First-principles data

Ba3W2O9 (R-3m) / HSE06 / cell length a 5.730 Å / lattice constant c 20.95 Å / calculated density 7.723 g/cm^3 / average nearest-neighbor distance ⟨d_NN⟩ 2.090 Å